## AlN, Ge–Zr defect pair ($\mathrm{Ge_{Al}}$–$\mathrm{Zr_{Al}}$), charge +1, spin 1/2, about Cs symmetry, nucleus: Al with 4 N at 1.87 to 1.92 Å, 2.94 Å from the atom with the most spin, mean of 2 alike
PBEsol on HSE06 geometries results
remark: this charge is never the stable one; the isotropic part lacks core polarization
²⁷Al Fermi contact coupling A$_{iso}$: 10.8 MHz
²⁷Al anisotropic hyperfine constant b (A∥ = a + 2b): -0.49 MHz

## θ-Al$_{2}$O$_{3}$, Si–Si defect pair ($\mathrm{Si_{Al}}$–$\mathrm{Si_{Al}}$), charge +1, spin 1/2, on the Al site with 4 O at a mean 1.77 Å and the Al site with 4 O at a mean 1.77 Å, about Cs symmetry, nucleus: Al with 6 O at 1.86 to 2.00 Å, 3.31 Å from the atom with the most spin
DD-PBE0 on HSE06 geometries results
remark: this charge is never the stable one; the isotropic part lacks core polarization
²⁷Al Fermi contact coupling A$_{iso}$: 68.4 MHz
²⁷Al anisotropic hyperfine constant b (A∥ = a + 2b): 4.07 MHz